Simulation summary

| formula | symmetry | case | theory | remark | result |
|---|---|---|---|---|---|
| (110) Y5Ru4Ni surface | P4/mmm | 9.5 Å film | r2SCAN+rVV10 | - | calculated band gap 0.00 eV |
| Ge5Si4C | R3m | - | GGA-PBEsol | - | elastic Debye temperature 436.7 K |
| (10-11) NiCu surface | R-3m | 8.5 Å film | HSE | doubtful | work function 4.25 eV |
| Ba2Au3Zn4Ge | P-4m2 | - | HSEsol | - | density of states within about 0.4 eV of the Fermi level 0.368 states/eV per atom |